Simulation summary

[r2SCAN meta-GGA] SrB4O7 (Pmn21), neutral O vacancy, site 4b at 0.14 0.73 0.13, O-rich: formation energy of the unrelaxed defect = 6.96 eV, net magnetic moment change Δμ = 0.0 μB
[r2SCAN meta-GGA] SmCo₂In (#51), neutral Co vacancy (V_Co), in the cobalt-rich limit, 2e position at fractional coordinates 0.25, 0, 0.92: formation energy of the unrelaxed defect = 1.29 eV, net magnetic moment change without the 4f contribution = 3.2 μB
[r2SCAN meta-GGA] KNaGdTaO₅ (#129), neutral Ta vacancy (V_Ta), tantalum-rich environment: formation energy of the unrelaxed defect = 18.39 eV, net magnetic moment change Δμ = 1 μB
[r2SCAN meta-GGA] MoB (molybdenum monoboride) (#141), neutral B vacancy (V_B), boron-rich environment: formation energy of the unrelaxed defect = 1.14 eV, net magnetic moment change Δμ = 0.0 μB
[r2SCAN meta-GGA] PuTcB₂ (#62), neutral B vacancy (V_B), boron-rich environment: formation energy of the unrelaxed defect = 2.63 eV, net magnetic moment change Δμ = 0.1 μB
[r2SCAN meta-GGA] Bi₂Ti₄O₁₁ (bismuth tetratitanate) (#12), neutral O vacancy (V_O), 4i, frac. coords. 0.21 0 0.05, μ_O at the O-rich limit: formation energy of the unrelaxed defect = 4.28 eV, net magnetic moment change Δμ = 0.0 μB
[r2SCAN meta-GGA] YSc5N6 (C2/m), neutral N vacancy, site 4i at 0.26 0 0.74, N-rich: formation energy of the unrelaxed defect = 3.89 eV
[r2SCAN meta-GGA] Fe6Ge5 (C2/m), neutral Ge vacancy, site 4i at 0.15 0 0.11, Ge-rich (remark: ends as Fe on Ge's site beside a vacancy of Fe): formation energy of the unrelaxed defect = 1.48 eV, net magnetic moment change Δμ = 3 μB